Calculated properties

compound & symmetry & functional & 5p orbital population per Cs atom (occupied states) & cesium 5p band centre (filled states only, valence band top at zero) [eV] & 5d orbital population per Tb atom (occupied states) & 4d orbital population per Cd atom (occupied states) & cadmium 4d band centre (filled states only, valence band top at zero) [eV] & 4p orbital population per Se atom (occupied states) \\
\hline
CsTbCdSe3 & Cmcm & r2SCAN+rVV10 & 6.0 & -7.91 & 1.9 & 10 & -8.06 & 4.9 \\